r²SCAN run on (10-16)[1-210] symmetric tilt grain boundary in hcp Hf (remark: not checked against measurements) finished: work of separation relative to the crystal's relaxed free surfaces = 3.13 J m-2, bulk work of separation W_sep for the same planes as the GB = 4.10 J m-2